Simulation summary

When a 2D sheet of zirconium nitride chloride (ZrNCl) (uniaxially strained in-plane by +1.5%, normal to a shortest lattice vector) is calculated with DFT (LDA), the electron affinity is 5.07 eV.
When ZrTiSi2 (space group Pmc21) (-2% uniaxial strain along [100]) is calculated with DFT (LDA), the longest distance from Zr to its first shell of neighbours is 2.863 Å and the mean transverse strain is 0.617 %.
When InSc₂N₃ (space group C2/m) (under biaxial strain of -0.8% in the (001) plane) is calculated with DFT (LDA), the energy relative to the unstrained cell is 2.255 meV/atom and the mean in-plane stress, positive in tension is -3.662 GPa.
We ran SevenNet-0 (machine-learned potential) on Ru₂SrPbO₆ (space group Imm2) and found that its lowest optical phonon at the zone centre (negative if imaginary) is 56.55 cm⁻¹.
When GeSiO₄ (space group Cc) (under biaxial strain of +2% in the (100) plane) is calculated with revTPSS, the computed band gap is 4.40 eV.
We ran TPSS on AcN (space group P63mc) (-0.75% biaxial strain in the (0001) plane) and found that its energy relative to the unstrained cell is 0.601 meV/atom and its mean in-plane stress, positive in tension is -0.525 GPa.
We ran PET-OMAD-S (machine-learned potential) on Ge₃Si₂ (space group R3̄m) (under biaxial strain of +2.4% in the (0001) plane) and found that its energy relative to the unstrained cell is 12.25 meV/atom and its mean in-plane stress, positive in tension is 3.690 GPa.
We ran DFT-PBEsol on AgLiF₂ (space group Cm) (ε_[100] = -0.8%, uniaxial) and found that its lattice constant a is 10.48 Å, its lattice constant b is 2.858 Å, its lattice constant c is 10.06 Å, its density is 5.530 g/cm³, its mean distance to the nearest neighbour is 2.046 Å and its shortest distance from F to its first shell of neighbours is 1.901 Å.
We ran LAK on Sn₄Ge₂HfSiO₁₆ (space group Fmmm) (strained +3.6% in shear between [001] and [010]) and found that its computed smallest direct gap is 2.500 eV.
We ran DFT-PBE on a 2D sheet of BiSbTe₃ (in-plane strain: -1%, biaxial) and found that its electron effective mass is 0.10 electron masses.
We ran DFT-PBEsol on a 2D sheet of Sn₂ZrHfSe₈ (in-plane strain: -1.5%, biaxial) and found that its mean distance to the nearest neighbour is 2.668 Å, its height between the outermost atoms is 3.251 Å, its shortest distance from Se to its first shell of neighbours is 2.650 Å and its longest distance from Se to its first shell of neighbours is 2.757 Å.
We ran DFT-PBE on Co₅CuSe₈ (space group F4̄3m) (remark: doubtful: it includes the strain energy of another functional's geometry) and found that its formation energy is -0.29 eV per atom.